Simulation summary

Q: What does PBEsol give for a neutral N interstitial defect in CaPtAuAl2 (P4/nmm) (cell size N_atoms = 30)?
A: The mean density of states in a window of roughly ±0.4 eV centred on E_F is 0.445 states/eV per atom.

Task: estimate the r²SCAN result for rocksalt yttrium monotelluride.
Answer: lattice parameter along the a axis 6.166 Å, D_calc 6.134 g/cc, mean nearest-neighbor separation 3.083 Å and mean nearest-neighbour (NN) distance of tellurium for a coordination number of 6 3.083 Å
In experiments on it, a = 6.095 Å (NaCl type).

Q: What does vdW-DF-cx give for a (110) film of MgY2Au (about 8 Å thick, with Pd for the outermost Au)?
A: The calculated band-gap energy is 0.00 eV.

Q: What does BEEF-vdW give for the neutral Te vacancy (site 2 of 2) in SrPdTe (P-6m2) (36-atom cell, μ_i = μ_i(pure element)) (remark: doubtful: it includes the strain energy of another functional's geometry)?
A: The ΔE_f is 2.56 eV.

Q: What does PBEsol give for a neutral Li interstitial defect in Cs3MnH5 (I4/mcm) (cell size N_atoms = 36)?
A: The total magnetic moment per cell is 19 Bohr magnetons and the maximum local spin moment is 3.365 Bohr magnetons.

Task: estimate the r²SCAN+rVV10 result for the neutral Li vacancy (9-fold site) in Li14P2N6O3 (P-3) (25-atom cell, μ_i = μ_i(pure element)) (remark: doubtful: it includes the strain energy of another functional's geometry).
Answer: ΔE_f 2.33 eV

Task: estimate the HSE06 result for the (1 1 0) facet of CsCl-type uranium monoantimonide (film thickness 10.4 Å) (remark: doubtful: it includes the strain energy of another functional's geometry).
Answer: specific surface energy 0.37 J m-2

Q: What does HSE06 give for the (1 0 1) facet of NaAlPo2 (I4/mcm) (film thickness 5.3 Å) (remark: doubtful: it includes the strain energy of another functional's geometry)?
A: The specific surface energy is 0.13 J m-2.

Q: What does QSGW give for Cl substituting for F in HfVF6 (Fm-3m) (x_Cl = 16.7%)?
A: The calculated maximum bandgap in the neighbourhood of the Fermi energy is 7.057 eV and the calculated energy of the lowest unoccupied state relative to the highest occupied state is 7.057 eV.

Q: What does HSE06 give for AlIn2GaPAs3 (Cm)?
A: The calculated band-gap energy is 1.16 eV.

Q: What does HSE06 give for the (0 1 0) facet of WSb2S (C2/m) (film thickness 4.8 Å)?
A: The calculated E_g (direct) is 1.004 eV.

Q: What does PBEsol give for CuGeP2 (I-42d)?
A: The average volume per atom is 18.4 Å3/atom.

Task: estimate the r²SCAN result for Cs2CrF6 (Fm-3m).
Answer: magnetic moment 0.22 Bohr magnetons per atom

Task: estimate the HSEsol+SOC result for the (1 1 0) facet of YPdNiIn (F-43m) (film thickness 4.6 Å).
Answer: mean density of states in a window of roughly ±0.2 eV centred on E_F 0.350 states/eV per atom

Q: What does optPBE-vdW give for Cu6BiAsS8 (F-43m)?
A: The mean density of states in a window of roughly ±0.4 eV centred on E_F is 0.603 states/eV per atom and the Cu3AsS4–Cu3BiS4 mixing energy (P-43m endmembers as reference) is 11.11 meV atom⁻¹.

Task: estimate the HSE06 result for W substituting for Zr (site 1 of 2) in HfZr2TiN4 (P4mm) (1 in 8).
Answer: ΔE_sub 3.79 eV

Q: What does r²SCAN+rVV10+SOC give for Zn substituting for Al (next to 8 Al and 4 Nb) in Ti2NbAl5 (I4/mmm) (1/25 substitution)?
A: The mean density of states in a window of roughly ±0.4 eV centred on E_F is 0.534 states/eV per atom.

Task: estimate the PBEsol result for HfO2 (Pbcn).
Answer: onset energy of strong light absorption (abs. coeff. 10/μm) 5.350 eV, power reflection coefficient at 589 nm 14.86 %, n at 589 nm 2.255, optical extinction coefficient at a wavelength of 589 nm 0.000, n at 193 nm 2.864 and optical extinction coefficient at a wavelength of 193 nm 1.557
Experimentally, HfO2 (phase not stated) has a refractive index of 1.95 (infrared).

Task: estimate the HSE06 result for L21 VNi2Al.
Answer: mean density of states in a window of roughly ±0.4 eV centred on E_F 0.510 states/eV per atom

Task: estimate the LDA result for Bi3SbSe4Cl4 (Cm).
Answer: hole effective mass (harmonic mean over directions) 0.610 m_0 and SbSeCl–BiSeCl mixing energy (P21/m endmembers as reference) -0.523 meV atom⁻¹

Q: What does r²SCAN give for Sn substituting for Si in LaRhSi (P2_13) (1/8 substitution)?
A: The mean density of states in a window of roughly ±0.4 eV centred on E_F is 0.423 states/eV per atom.

Q: What does r²SCAN give for the neutral O vacancy (next to 3 Ca and 3 V) in Ca2VO3 (C2/m) (cell size N_atoms = 48)?
A: The total magnetic moment per cell is 0.000 Bohr magnetons and the maximum local spin moment is 2.330 Bohr magnetons.

Q: What does MACE-MPA-0 (machine-learned potential) give for Pd3Au4 (Immm)?
A: The average volume per atom is 16.9 Å3/atom.

Q: What does DD-PBE0 give for Ba3CaFe2O9 (P-3m1)?
A: The calculated maximum bandgap in the neighbourhood of the Fermi energy is 1.688 eV, the calculated energy of the lowest unoccupied state relative to the highest occupied state is 1.688 eV and the maximum local spin moment is 2.447 Bohr magnetons.

Q: What does HSE12s give for the (100) surface of Cr4Ru (I4/m) (6.4 Å film)?
A: The work function is 4.34 eV.

Task: estimate the HSE12s result for W2NiB2 (Immm).
Answer: mean density of states in a window of roughly ±0.2 eV centred on E_F 0.218 states/eV per atom

Task: estimate the r²SCAN result for the (0 0 1) facet of Au5Zn2 (C2/c) (film thickness 11.0 Å).
Answer: mean density of states in a window of roughly ±0.2 eV centred on E_F 0.277 states/eV per atom

Q: What does HSE06 give for Al2MoO6 (P42/mnm)?
A: The calculated E_g (direct) is 2.323 eV.

Q: What does SevenNet-0 (machine-learned potential) give for ZrTiFe4Zn40 (F-43m)?
A: The ΔE_f is -0.11 eV/atom.

Task: estimate the r²SCAN result for As substituting for P (next to 3 Ti and 3 V) in TiV3C2P2 (P3m1) (1/8 substitution).
Answer: lattice parameter along the a axis 3.098 Å, unit-cell parameter c 11.03 Å, ⟨d⟩ from the doped site to its 6 NNs 2.511 Å and relative change in volume per atom 0.761 %

Task: estimate the BEEF-vdW result for the (0 1 0) facet of Nb2NiAs (P2_1/m) (film thickness 7.2 Å).
Answer: work function 4.13 eV

Task: estimate the HSE06 result for the neutral Sn self-interstitial in HfSn3S7Se (R3m) (24-atom cell, μ_i = μ_i(pure element)) (remark: doubtful: it includes the strain energy of another functional's geometry).
Answer: ΔE_f 0.30 eV